Calculated properties

S1 Sc16 Se1 [P$\bar{6}$2m] | BEEF-vdW (remark: doubtful: it includes the strain energy of another functional's geometry) | energy of mixing from Sc8Se and Sc8S in the P-62m structure: 1.964 meV/atom